{"formula": "α-Ga4GeO8", "xc": "DFT-r2SCAN", "static dielectric constant": 10.1}